Task: estimate the DFT-r2SCAN result for Ta6 W1 [#65].
Answer: net magnetic moment μ 0.00 μB/atom

Task: estimate the DFT-r2SCAN result for CaLaHOCl2 [P4/nmm].
Answer: bulk elastic modulus 60 GPa

Task: estimate the DFT-r2SCAN result for Mo2 O7 Sr1 [#14].
Answer: crystal density 3.14 g/cm3, decomposition energy ΔE_d (compound minus competing phases) 74 meV per atom and cohesive energy per atom 5.71 eV atom⁻¹

Task: estimate the r²SCAN+rVV10 result for K1 Nb1 Te2 [#187].
Answer: G-modulus 31 GPa and modulus of elasticity in tension 78 GPa

Task: estimate the DFT-r2SCAN result for Li1 S2 Ti1 [#166] (remark: the magnetic order is undecided).
Answer: net magnetic moment μ 0.25 μB/atom

Task: estimate the r²SCAN+rVV10 result for O2 Sn1 Zn1 [#36].
Answer: bulk elastic modulus 45 GPa

Q: What does Meep, on r²SCAN give for Fe5 Ir3 [#65]?
A: The contrast of the reticle's dense line/space pattern is 93.6 % and the mask ΔBF between two pitches is 11.5 nm.

Task: estimate the DFT-r2SCAN result for ordered Zr0.5Ti0.5NbO3N [#2].
Answer: bulk elastic modulus 203 GPa

Q: What does DFT-r2SCAN give for Cu2 Sc1 Si2 [#139] (spin-orbit: if heavy)?
A: The electrical resistivity due to phonon scattering at room temperature in the direction of highest conductivity (r²SCAN plus any spin-orbit coupling correction) is 9.40 uOhm cm, the resistivity along the most resistive direction divided by that along the least resistive (r²SCAN, any spin-orbit correction included) is 1.14, the r2SCAN Ziman electron-phonon resistivity at 77 K, SOC-corrected where applicable is 1.11 uOhm cm, the (1/ρ)(dρ/dT) of the phonon-limited resistivity at room temperature in r2SCAN with any SOC correction is 0.393 % per K, the Drude relaxation time at room temperature (r2SCAN, with any spin-orbit correction) is 24.3 fs and the r²SCAN intraband plasma frequency with spin-orbit coupling correction, if any is 4.53 eV.

Q: What does r²SCAN, from the optical spectrum give for N3 O1 Y4 [#221]?
A: The ħω_p (Drude) is 4.41 eV.

Q: What does r²SCAN+rVV10 give for AlGeSe [R-3m]?
A: The bulk elastic modulus is 38 GPa.

Q: What does vdW-DF3-opt2 give for Be1 Li1 N1 [#160]?
A: The calculated band gap is 2.71 eV.

Q: What does AMSET without the carriers' screening of phonons (r²SCAN's bands fitted to HSE06's, with spin-orbit coupling) give for K2InGaSn4 [P212121]?
A: The AMSET-predicted Seebeck coefficient α at 900 K for 10¹⁹ cm⁻³ electron doping is -446 μV K⁻¹, the inverse electron lifetime due to polar phonons in the impurity-free crystal at 900 K is 38.2 per ps and the Fröhlich scattering fraction for electrons in the impurity-free crystal at 900 K is 72 %.

Q: What does r²SCAN+rVV10 give for CsHgP [Cmcm]?
A: The formation enthalpy is -0.38 eV atom⁻¹.

Q: What does Boltzmann equation in r²SCAN give for Ag3 Cu3 P2 S8 [#1]?
A: The average κ_L at room temperature (BTE, r2SCAN) is 0.60 W/m·K, the smallest eigenvalue of the κ_L tensor at room temperature (r2SCAN-BTE) is 0.56 W/m·K, the lattice thermal conductivity anisotropy ratio κ_max/κ_min at room temperature (BTE, r2SCAN) is 1.16, the mean phonon Γ/ω at room temperature (r2SCAN BTE) is 6.30 % and the proportion of κ_L due to wave-like phonon tunnelling at room temperature (Boltzmann equation, r2SCAN) is 29.00 %.

Q: What does DFT-r2SCAN give for Be2 Gd2 Mg1 O10 Si2 [#14]?
A: The mean atomic volume is 10.5 Å3/atom.